{"formula": "hydroxylated monoclinic ZrO2 (-111) facet with 4.5 μ-OH groups per nm²", "case": "C atom (in C10H10ClHf; bonded to H, 2 C and Hf; one of 10 alike) of reacted HfCp2Cl2 (split into C10H10ClHf (on O) and Cl (on Zr)), adsorption density 0.75 nm⁻²", "xc": "r²SCAN+rVV10", "remark": "other products may be lower", "interatomic distance between bonded C and H atoms [Å]": 1.08, "bonded C–C distance [Å]": 1.41, "interatomic distance between bonded C and Hf atoms [Å]": 2.54, "height above the topmost non-hydrogen atom of the adsorbate-free surface [Å]": 2.8}
{"formula": "bare W(110)", "case": "C atom (bonded to H and 2 C, and to 3 W of the surface) of intact adsorbed Mo(C6H6)2, coverage 0.88 per nm²", "xc": "r²SCAN+rVV10", "remark": "partly dissociated, with a bond stretched by over 18%", "interatomic distance between bonded C and H atoms [Å]": 1.12, "min. C-C bond distance [Å]": 1.49, "length of the longest carbon–carbon bond [Å]": 1.53, "distance from C to the nearest surface W atom [Å]": 2.32, "longest C–W bond length to the surface [Å]": 2.65, "height above the topmost non-hydrogen atom of the adsorbate-free surface [Å]": 1.8}
{"formula": "clean Ir(111) surface", "case": "C atom (in C8H20N2Si; bonded to 3 H and C; one of 6 alike) of reacted SiH2(NHtBu)2 (split into C8H20N2Si (on Ir) and 2 × H (on Ir)), adsorption density 0.63 nm⁻²", "xc": "r²SCAN+rVV10", "remark": "other products may be lower", "interatomic distance between bonded C and H atoms [Å]": 1.09, "bonded C–C distance [Å]": 1.53, "height above the topmost non-hydrogen atom of the adsorbate-free surface [Å]": 5.6}
{"formula": "bare alpha-Al2O3 (0001)", "case": "C atom (in C6H16NSi; bonded to 3 H and C; one of 4 alike) of the adsorbed product of the step SiH3* → SiH2* + H* (earlier: SiH3(NiPr2) dissociates at its bond to NiPr2), adsorption density 0.73 nm⁻²", "xc": "r²SCAN+rVV10", "remark": "the product may have lower forms", "interatomic distance between bonded C and H atoms [Å]": 1.09, "bonded C–C distance [Å]": 1.53, "height above the topmost non-hydrogen atom of the adsorbate-free surface [Å]": 2.9}
{"formula": "hydroxyl-terminated hexagonal La2O3(0001) with a surface OH density of 10.0 nm⁻²", "case": "C atom (bonded to H and 2 O, and to O of the surface) of intact adsorbed HCOOH, adsorption density 0.83 nm⁻²", "xc": "r²SCAN+rVV10", "remark": "one of several forms of this termination; the surface is metastable, as it has a lower form; at best metastable, as a reacted form is lower; a bond of the surface opens", "interatomic distance between bonded C and H atoms [Å]": 1.10, "shortest C–O bond length [Å]": 1.29, "d_max(C–O) [Å]": 1.45, "C(adsorbate)-O(surface) bond distance [Å]": 1.51, "height above the topmost non-hydrogen atom of the adsorbate-free surface [Å]": 0.9}
{"formula": "bare Si(111), with adatoms and rest atoms (2×2)", "case": "C atom (bonded to 3 H and C) of intact adsorbed EtOH, adsorption density 0.65 nm⁻²", "xc": "r²SCAN+rVV10", "remark": "the real surface's full reconstruction is left out", "interatomic distance between bonded C and H atoms [Å]": 1.09, "bonded C–C distance [Å]": 1.50, "height above the topmost non-hydrogen atom of the adsorbate-free surface [Å]": 2.7}
{"formula": "amorphous InGaZnO4 with 6.9 OH groups/nm²", "case": "C atom (in C8H20N2OTa; bonded to 3 H and C; one of 5 alike) of the adsorbed product of the step O-Ta(NtBu)(NEt2)2* + H2O → O-Ta(NtBu)(NEt2)(OH)* + HNEt2 (earlier: Ta(NtBu)(NEt2)3 binds at O-H and loses NEt2 as HNEt2), adsorption density 0.86 nm⁻²", "xc": "r²SCAN+rVV10", "remark": "one small patch, and a learned potential made the glass; the surface is metastable, as it has a lower form; the product may have lower forms", "interatomic distance between bonded C and H atoms [Å]": 1.09, "bonded C–C distance [Å]": 1.53, "height above the topmost non-hydrogen atom of the adsorbate-free surface [Å]": 3.1}
{"formula": "β-Si3N4 (0001) covered by 6.0 F and 6.0 NH per square nanometre", "case": "C atom (bonded to 3 H and C; one of 2 alike) of intact adsorbed AlMe2(OiPr), adsorption density 0.67 nm⁻²", "xc": "r²SCAN+rVV10", "remark": "at best metastable, as a reacted form is lower", "interatomic distance between bonded C and H atoms [Å]": 1.09, "bonded C–C distance [Å]": 1.52, "height above the topmost non-hydrogen atom of the adsorbate-free surface [Å]": 3.1}
{"formula": "hydroxylated monoclinic HfO2(-111), with 2.3 terminal OH and 2.3 bridging OH per nm²", "case": "C atom (bonded to 3 H and Al) of intact adsorbed AlHMe2, coverage 0.76 per nm²", "xc": "r²SCAN+rVV10", "remark": "a bond of the surface opens", "interatomic distance between bonded C and H atoms [Å]": 1.10, "interatomic distance between bonded C and Al atoms [Å]": 1.98, "height above the topmost non-hydrogen atom of the adsorbate-free surface [Å]": 2.4}
{"formula": "clean (010) face of orthorhombic NiSi (Pnma, shortest axis b)", "case": "C atom (in C6H7; bonded to H and 2 C, and to Ni of the surface; one of 3 alike) of reacted Pt(MeCp)Me3 (split into C2H6Pt (on Ni and Si), C6H7 (on Ni and Si) and CH3 (on Si)), adsorption density 0.89 nm⁻²", "xc": "r²SCAN+rVV10", "remark": "the thin slab distorts; the surface is metastable, as it has a lower form; other products may be lower", "interatomic distance between bonded C and H atoms [Å]": 1.08, "min. C-C bond distance [Å]": 1.39, "length of the longest carbon–carbon bond [Å]": 1.46, "C(adsorbate)-Ni(surface) bond distance [Å]": 2.23, "height above the topmost non-hydrogen atom of the adsorbate-free surface [Å]": 2.3}
{"formula": "clean cubic TaN(100) in a distorted geometry", "case": "C atom (bonded to H, N and 2 C; one of 2 alike) of intact adsorbed SiH3(NiPr2), adsorption density 0.65 nm⁻²", "xc": "r²SCAN+rVV10", "remark": "the thin slab distorts; the surface is metastable, as it has a lower form; at best metastable, as a reacted form is lower", "interatomic distance between bonded C and H atoms [Å]": 1.09, "interatomic distance between bonded C and N atoms [Å]": 1.49, "min. C-C bond distance [Å]": 1.52, "length of the longest carbon–carbon bond [Å]": 1.53, "height above the topmost non-hydrogen atom of the adsorbate-free surface [Å]": 2.9}
{"formula": "α-cristobalite SiO2(101) with 4.9 single silanols per nm²", "case": "C atom (in C3H9O4Si; bonded to 2 H, O and C) of the adsorbed product of the step O-SiHMe(OEt)* + O3 → O-SiMe(OEt)(OOOH)* (earlier: SiHMe(OEt)2 binds at O-H and loses OEt as EtOH), coverage 0.61 per nm²", "xc": "r²SCAN+rVV10", "remark": "the product may have lower forms", "interatomic distance between bonded C and H atoms [Å]": 1.09, "interatomic distance between bonded C and O atoms [Å]": 1.45, "bonded C–C distance [Å]": 1.51, "height above the topmost non-hydrogen atom of the adsorbate-free surface [Å]": 2.4}
{"formula": "clean Co(0001) surface", "case": "C atom (in C6H14N; bonded to H, N and 2 C; one of 2 alike) of the adsorbed product of the step SiH3(NiPr2) → SiH3* + NiPr2*, adsorption density 1.19 nm⁻²", "xc": "r²SCAN+rVV10", "remark": "the product may have lower forms", "interatomic distance between bonded C and H atoms [Å]": 1.12, "interatomic distance between bonded C and N atoms [Å]": 1.49, "bonded C–C distance [Å]": 1.53, "height above the topmost non-hydrogen atom of the adsorbate-free surface [Å]": 2.6}
{"formula": "bare Ta(110)", "case": "C atom (bonded to H and 2 C, and to 2 Ta of the surface) of intact adsorbed acetylacetone (enol), coverage 0.81 per nm²", "xc": "r²SCAN+rVV10", "interatomic distance between bonded C and H atoms [Å]": 1.13, "min. C-C bond distance [Å]": 1.47, "length of the longest carbon–carbon bond [Å]": 1.48, "distance from C to the nearest surface Ta atom [Å]": 2.23, "longest C–Ta bond length to the surface [Å]": 2.39, "height above the topmost non-hydrogen atom of the adsorbate-free surface [Å]": 1.9}
{"formula": "hydroxylated anatase TiO2(001) surface (4.7 terminal OH/nm²)", "case": "C atom (in C5H9N2, which has no bond to the surface; bonded to 3 H and N; one of 2 alike) of reacted 1,3-dimethylimidazol-2-ylidene (turned into C5H9N2 (with H from the slab, with no bond to the surface)), adsorption density 0.78 nm⁻²", "xc": "r²SCAN+rVV10", "remark": "the real surface's full reconstruction is left out; other products may be lower", "interatomic distance between bonded C and H atoms [Å]": 1.09, "interatomic distance between bonded C and N atoms [Å]": 1.46, "height above the topmost non-hydrogen atom of the adsorbate-free surface [Å]": 1.9}
{"formula": "(111)-oriented TiN with one NH on every N site of the next growth layer", "case": "C atom (in C4H10AlO; bonded to 3 H and C; one of 2 alike) of the adsorbed product of the step N-H* + AlMe2(OiPr) → N-AlMe(OiPr)* + CH4, adsorption density 1.08 nm⁻²", "xc": "r²SCAN+rVV10", "remark": "an idealized termination; the product may have lower forms", "interatomic distance between bonded C and H atoms [Å]": 1.09, "bonded C–C distance [Å]": 1.52, "height above the topmost non-hydrogen atom of the adsorbate-free surface [Å]": 3.9}
{"formula": "clean Al(111) surface", "case": "C atom (in C4H10AlO; bonded to 3 H and C; one of 2 alike) of the adsorbed product of the step AlMe2(OiPr) → AlMe(OiPr)* + Me*, adsorption density 0.91 nm⁻²", "xc": "r²SCAN+rVV10", "remark": "the product may have lower forms", "interatomic distance between bonded C and H atoms [Å]": 1.09, "bonded C–C distance [Å]": 1.51, "height above the topmost non-hydrogen atom of the adsorbate-free surface [Å]": 3.9}
{"formula": "hydroxylated bixbyite In2O3(111), with 3.4 bridging OH per nm²", "case": "C atom (in C2H6GaO; bonded to 2 H, C and Ga) of the adsorbed product of the step O-GaEt2* + H2O → O-GaEt(OH)* + C2H6 (earlier: GaEt3 binds at O-H and loses Et as C2H6), coverage 0.56 per nm²", "xc": "r²SCAN+rVV10", "remark": "the product may have lower forms", "interatomic distance between bonded C and H atoms [Å]": 1.09, "bonded C–C distance [Å]": 1.53, "interatomic distance between bonded C and Ga atoms [Å]": 1.95, "height above the topmost non-hydrogen atom of the adsorbate-free surface [Å]": 2.5}
{"formula": "hydroxylated β-Ga2O3(010) at a terminal OH coverage of 5.8 nm⁻² and a bridging OH coverage of 5.8 nm⁻²", "case": "C atom (in C4H10GaO; bonded to 2 H, O and C) of the adsorbed product of the step O-GaEt2* + N2O → O-GaEt(OEt)* + N2 (earlier: GaEt3 binds at O-H and loses Et as C2H6), adsorption density 0.73 nm⁻²", "xc": "r²SCAN+rVV10", "remark": "the product may have lower forms", "interatomic distance between bonded C and H atoms [Å]": 1.09, "interatomic distance between bonded C and O atoms [Å]": 1.45, "bonded C–C distance [Å]": 1.51, "height above the topmost non-hydrogen atom of the adsorbate-free surface [Å]": 0.9}
{"formula": "(2×2)-O/Ru(0001) (0.25 ML, hcp hollow)", "case": "C atom (bonded to 3 H and F) of intact adsorbed CH3F, adsorption density 0.99 nm⁻²", "xc": "r²SCAN+rVV10", "interatomic distance between bonded C and H atoms [Å]": 1.09, "interatomic distance between bonded C and F atoms [Å]": 1.42, "height above the topmost non-hydrogen atom of the adsorbate-free surface [Å]": 2.1}